First-principles data

Task: estimate the ωB97M-V//ωB97X-D3(BJ) result for gaseous CHCCC (remark: not checked against measurements).
Answer: adiabatic EA 3.45 eV